Computed values

We ran HSE06 on a (100) thin film of InAl₂P₂As (approximately 8 Å thick, indexed in the ordered unit cell, with N on the outermost As sites) and found that its theoretical minimum direct band gap is 1.135 eV.

When Ir substituting for Co in TiCo4Pt (F-43m) (1 in 16) is calculated with MACE-MPA-0 (machine-learned potential), the substitution energy E_sub is 0.14 eV.